With HSE, we obtain for AuLuPbSe₃ (C2/m) a theoretical least direct gap of 2.20 eV.
Calculations on CdBa₂O₃ (Pnma) with r²SCAN yield a theoretical least direct gap of 2.64 eV.